Computed values

We ran r2SCAN+rVV10 on trigonal Sn3Sb2Se6 (P-3, No. 147) and found that its elastic stiffness constant C15 is -0.7 GPa.

We ran r²SCAN on trigonal Hf2Ti3N4 (P-3m1, No. 164) and found that its elastic stiffness constant C11 is 469 GPa, its elastic stiffness constant C12 is 116 GPa, its elastic stiffness constant C13 is 141 GPa, its elastic stiffness constant C33 is 447 GPa and its elastic stiffness constant C14 is 34.0 GPa.

We ran r²SCAN on Mg4SnN4 (P-1) and found that its elastic stiffness constant C24 is 2.8 GPa, its elastic stiffness constant C25 is -1.5 GPa, its elastic stiffness constant C26 is -15.6 GPa, its elastic stiffness constant C34 is 4.1 GPa, its elastic stiffness constant C35 is -3.2 GPa and its elastic stiffness constant C36 is 21.4 GPa.

We ran r2SCAN+U on Cu2NbV3(PO4)6 (P1) and found that its elastic stiffness constant C11 is 181 GPa, its elastic stiffness constant C12 is 57.3 GPa, its elastic stiffness constant C13 is 50.4 GPa, its elastic stiffness constant C22 is 164 GPa, its elastic stiffness constant C23 is 55.9 GPa and its elastic stiffness constant C33 is 111 GPa.

When triclinic La8Ir3Pt2 (P-1, No. 2) is calculated with r²SCAN, the elastic stiffness constant C24 is -3.9 GPa, the elastic stiffness constant C25 is -3.4 GPa, the elastic stiffness constant C26 is -17.0 GPa, the elastic stiffness constant C34 is -1.9 GPa, the elastic stiffness constant C35 is 1.2 GPa and the elastic stiffness constant C36 is -5.9 GPa.

When orthorhombic LiSi2N3 (Cmc21, No. 36) is calculated with r²SCAN, the elastic stiffness constant C11 is 365 GPa, the elastic stiffness constant C12 is 81.2 GPa, the elastic stiffness constant C13 is 70.3 GPa, the elastic stiffness constant C22 is 326 GPa, the elastic stiffness constant C23 is 66.7 GPa and the elastic stiffness constant C33 is 397 GPa.

When monoclinic Ba5Au5Zn2 (C2/m, No. 12) is calculated with r²SCAN, the elastic stiffness constant C44 is 14.6 GPa, the elastic stiffness constant C55 is 11.1 GPa, the elastic stiffness constant C66 is 12.9 GPa, the elastic stiffness constant C15 is -1.7 GPa, the elastic stiffness constant C25 is 2.2 GPa and the elastic stiffness constant C35 is 0.6 GPa.

We ran r2SCAN+rVV10 on C12H8N2NaO8P (P-1) and found that its elastic stiffness constant C11 is 38.2 GPa, its elastic stiffness constant C12 is 6.5 GPa, its elastic stiffness constant C13 is 11.1 GPa, its elastic stiffness constant C22 is 99.0 GPa, its elastic stiffness constant C23 is 1.3 GPa and its elastic stiffness constant C33 is 29.1 GPa.